With DFT (PBEsol), we obtain for BeZnSeTe in #160 a formation energy per atom of -0.46 eV per atom.

With DFT (r2SCAN), we obtain for Sn2PbSi (tin lead silicide) in #122 a formation energy per atom of 0.16 eV per atom.

With DFT (PBEsol), we obtain for Ta2MoSi6 (tantalum molybdenum silicide) in #21 a formation energy per atom of -0.56 eV per atom.

Calculations on Sr4NiPtCu2P4 in #44 with DFT (PBEsol) yield a formation energy per atom of -0.94 eV per atom.